DFT results

Formula & Space group & Functional & Formation energy [eV per atom] \\
\hline
PbBi30TcSe40S8 & P1 & r2SCAN+rVV10 & -0.35 \\